Mn on Ti's site in rutile TiO2 [P42/mnm] (net spin 4 μB at charge -1 and 5 μB at charge -2) was studied in r2SCAN (remark: depends on the cell's size; this method missed its lab check), where its transition level above valence band (-1/-2) equals 1.91 eV and its transition level below conduction band (-1/-2) equals 0.31 eV.
The etch step (*O)SiF3 + Cl2(g) → *OCl + SiClF3(g) (Cl2 breaking the last Si-O back bond; once the site has reacted with 3 HF) on bare α-quartz SiO2(0001), dangling bonds closed as Si–O–Si bridges (1.44 nm² surface cell) was studied in r2SCAN+rVV10 (remark: so low a frequency is only rough), where its lower bound on the transition state's imaginary frequency equals 79 cm-1.
An ordered monolayer of the carboxylic acid C3H6O2 (R-COOH → RCOO* + ½ H2, R = ethyl) on Ta(110) (clean surface) (3.72 × 10¹⁴ molecules/cm², 2 per cell) was studied in optB88-vdW on rev-vdW-DF2 geometries (remark: not checked against measurements; a carboxylate has bent over, and binds through its carbon too), where its reaction energy per molecule (from the uncoated surface and the gas, negative if favourable) equals -3.65 eV.
the gas-phase dissociative ionization e⁻ + MnEt(CO)4 → Mn(CO)4⁺ + C2H5 + 2 e⁻ was studied in r2SCAN-D4//ωB97X-D3(BJ) (remark: not checked against measurements; a ground state's spin is unsure), where its thermochemical threshold energy at 0 K equals 10.40 eV.
Within HISS, Ta on Al's site in alpha-Al2O3 [R-3c] (net spin 3 μB at charge -1 and 2 μB at charge -2) (remark: from an extrapolated curve; such values missed their lab check) is found to have a relaxation energy (charge -2, from the geometry of charge -1) of 2.67 eV.
Within ωB97M-V//ωB97X-D3(BJ), the gas-phase dissociation SbCl3(NHMe2)⁺ (in loosely held pieces) → SbCl3 + HNMe2⁺ (remark: not checked against measurements) is found to have a dissociation energy at 0 K of 0.68 eV.
Within DD-PBE0 on HSE06 geometries, C on O's site next to W on Hf's site in monoclinic HfO2 [P21/c] (charge -2, spin 1, on the O site with 4 Hf at a mean 2.20 Å, about C1 symmetry, nucleus: Hf with 7 O at 2.02 to 2.31 Å, 3.29 Å from the atom with the most spin) is found to have a net spin on the atom (in its Voronoi cell) of 0.002 electrons.
interstitial H in a-InGaZnO4 at a reduced density of 5.53 g/cm³ (168-atom supercell, sample 4) was studied in HSE06 + transition-state theory with r2SCAN prefactors (remark: a learned potential made the glass; the activation energy is too high, to judge by measurements; corrected for the glass's own relaxation), where its log10 of the diffusivity's Arrhenius prefactor in cm²/s (charge +1, 100 to 400 °C) equals -1.3.